Calculated properties

compound, system, method, remark, ¹¹⁵In quadrupolar coupling constant C_Q [MHz]
low-density a-InGaZnO4 model with ρ = 5.53 g·cm⁻³, "In atom (bonded to 5 O at 2.06 to 2.29 Å), melt-quench model no. 6, without defects", HSE06 on r²SCAN geometries, "such values missed their lab check, which had only other elements; a learned potential made the glass", 230